Calculated properties

crystal & symmetry & theory & result \\
\hline
Lu$_{2}$AgSi$_{3}$ & Imm2, no. 44 & LDA & K$_{0}$ 114 GPa \\
HfZr$_{2}$GeO$_{8}$ & I$\bar{4}$2m, no. 121 & r2SCAN & net magnetization 0.00 μB/atom \\
Sc$_{3}$TaN$_{4}$ & P3m1, no. 156 & r2SCAN & volume 11.1 Å³/atom \\
SrHg$_{4}$Cd & P$\bar{6}$, no. 174 & r2SCAN & net magnetization 0.00 μB/atom \\
Lu$_{2}$Cu$_{6}$ScIn$_{3}$O$_{12}$ & P$\bar{3}$1m, no. 162 & r²SCANh & volume 13.7 Å³/atom \\
HfGeSe$_{3}$ & Pnma, no. 62 & r²SCAN+rVV10 & K$_{0}$ 26 GPa \\
Zn$_{2}$PdO$_{3}$ & P$\bar{4}$m2, no. 115 & HSE06 & computed smallest valence-to-conduction band separation at the same k-point 1.83 eV \\
SnGe (0001) surface & R$\bar{3}$m, no. 166 & r2SCAN & electron work function 4.51 eV \\